First-principles data

When KCuSe (P6₃/mmc) (anion: Se) is calculated with HSE06, the hydrolysis energy (forming H₂Se) is 0.84 eV per H₂O.